Calculated properties

## a layer of atomic H on the ferromagnetic Ni(111) surface, 14.7 H atoms/nm²
RPBE on rescaled rev-vdW-DF2 geometries results
remark: the same calculation in rev-vdW-DF2 missed its lab check on pure metals
mean adsorption energy per H atom (H taken from gaseous ½ H2, negative if exothermic): -0.39 eV

## a layer of atomic H on the Si-terminated hexagonal MoSi2(10-11) surface, 9.8 H atoms/nm²
rev-vdW-DF2 results
remark: this method missed its lab check on pure metals
mean adsorption energy per H atom (H taken from gaseous ½ H2, negative if exothermic): -0.28 eV